DFT results

[DFT (PBEsol)] dithallium carbonate [C2/m, no. 12], (001) slab, 12.8 Å thin film: electron affinity χ = 2.78 eV
[HSE06 hybrid DFT] RuCoCu2 [P4/mmm, no. 123]: net magnetic moment μ = 0.83 μB per atom
[HSE06 hybrid DFT] Ti4RuFe3 [P4/mmm, no. 123], (110) slab, 8.4 Å thin film: theoretical band-gap energy = 0.00 eV
[r2SCAN+rVV10] C14 TaCo2, Hf dopant on a Co site (HfCo) (site 1 of 2), sublattice concentration 1/24: density of states N(E) averaged over approximately EF ± 0.4 eV = 1.203 states/eV per atom, DOS spin polarization near EF = -17.62 %, net μ_spin per cell = 33.68 μB, largest local magnetic moment (spin contribution) = 1.714 μB
[MS-PBEl] Pd4Ag5 [I4/mmm, no. 139]: theoretical band-gap energy = 0.00 eV
[HSE06 hybrid DFT] Sr2Au2PAs [P-6m2], neutral P-on-As antisite, 24-atom cell, from the pure elements (remark: doubtful: it includes the strain energy of another functional's geometry): energy of formation = 0.04 eV
[HSE06 hybrid DFT] Ca2RuRhO6 [C2/m, no. 12], (110) slab, 11.9 Å thin film (remark: doubtful): electron work function = 4.95 eV
[DFT (PBEsol)] Sc2GaSn3, (001) film, about 8 Å thick (on the ordered crystal's own axes), with Al for the outermost Sn: electron work function = 3.59 eV
[r2SCAN meta-GGA] Pt3Ag7 [Pmm2, no. 25], (110) slab, 4.6 Å thin film: nearest-neighbor distance averaged over all atoms = 2.753 Å, separation of the film's two opposite outermost atomic planes = 2.673 Å, closest atom–atom distance = 2.602 Å
[r2SCAN meta-GGA] SrRhAs [P63/mmc], (11-20) surface, 6.2 Å film: density of states N(E) averaged over approximately EF ± 0.2 eV = 0.581 states/eV per atom
[PBEsol+D3(BJ)] BaSrGeAs2 [P21, no. 4]: formation energy per atom = -0.92 eV per atom
[HSE06 hybrid DFT] Pd2AgCu3 [P4/mmm, no. 123], (101) slab, 11.4 Å thin film: theoretical band-gap energy = 0.00 eV